DFT results

With DFT-PBE, we obtain for RbNaGeF6 [No. 156] a mass per unit volume of 3.181 g/cm^3, an average nearest-neighbour interatomic distance of 2.001 angstrom, an a-axis lattice constant of 5.721 angstrom, a c-axis lattice parameter of 5.433 angstrom and a ⟨d⟩ from the Na site to its 12 NNs of 2.875 angstrom.
Calculations on Mn2RhCo [No. 225] with DFT-PBEsol yield a mass per unit volume of 9.185 g/cm^3, an average nearest-neighbour interatomic distance of 2.517 angstrom, an a-axis lattice constant of 5.814 angstrom and a ⟨d⟩ from the Mn site to its 8 NNs of 2.517 angstrom.
With DFT-PBE, we obtain for In2GaAlS6 [R3] a mass per unit volume of 4.218 g/cm^3, an average nearest-neighbour interatomic distance of 2.461 angstrom, an a-axis lattice constant of 6.383 angstrom, a c-axis lattice parameter of 17.36 angstrom and a ⟨d⟩ from the S site to its 4 NNs of 2.566 angstrom.
Calculations on Ni4AlSi [No. 187] with DFT-PBE yield a mass per unit volume of 7.078 g/cm^3, an average nearest-neighbour interatomic distance of 2.349 angstrom, an a-axis lattice constant of 3.973 angstrom, a c-axis lattice parameter of 4.974 angstrom and a ⟨d⟩ from the Al site to its 11 NNs of 2.505 angstrom.
Calculations on TaWCrC [No. 164] with DFT (LDA) yield a mass per unit volume of 14.17 g/cm^3, an average nearest-neighbour interatomic distance of 2.251 angstrom, an a-axis lattice constant of 2.974 angstrom, a c-axis lattice parameter of 13.12 angstrom and a ⟨d⟩ from the W site to its 3 NNs of 2.120 angstrom.
Calculations on ordered WS0.5Se1.5 [No. 164] with PBE+D3(BJ) yield a mass per unit volume of 9.163 g/cm^3, an average nearest-neighbour interatomic distance of 2.494 angstrom, an a-axis lattice constant of 3.248 angstrom, a c-axis lattice parameter of 25.26 angstrom and a ⟨d⟩ from the W site to its 6 NNs of 2.504 angstrom.
With DFT-PBEsol, we obtain for KLiTaNbO6 [No. 146] a mass per unit volume of 5.501 g/cm^3, an average nearest-neighbour interatomic distance of 1.996 angstrom, an a-axis lattice constant of 5.582 angstrom, a c-axis lattice parameter of 13.96 angstrom and a ⟨d⟩ from the K site to its 6 NNs of 2.756 angstrom.
With DFT-PBE, we obtain for ordered Mg0.5Zn0.5Te [No. 166] a mass per unit volume of 5.622 g/cm^3, an average nearest-neighbour interatomic distance of 2.923 angstrom, an a-axis lattice constant of 4.145 angstrom, a c-axis lattice parameter of 20.54 angstrom and a ⟨d⟩ from the Te site to its 6 NNs of 2.943 angstrom.